{"formula": "HfPt2S3Se3", "case": "isolated sheet", "xc": "r2SCAN", "remark": "doubtful", "VBM depth below vacuum [eV]": 5.9}
{"formula": "SrPSe3", "sg": "P21/c", "case": "(100) facet, 11.5-Å-thick slab", "xc": "PBEsol", "VBM depth below vacuum [eV]": 5.3}